Calculated properties

1. TaTiHf3NbSi4 (Pm): r²SCAN volume per atom 16.7 Å³/atom
2. hexagonal close-packed Ru, ε_[0001] = +3%, uniaxial: N12 (remark: doubtful) strain-induced change in total energy 19.81 meV atom⁻¹
3. triclinic SrBaB2Se5 (P1), lattice fixed to that of BaSrB2S5: RS-DDH theoretical minimum direct band gap 3.127 eV
4. Sr2NBr (R3m): GGA-PBEsol isotropically averaged refractive index n(λ → ∞) 2.275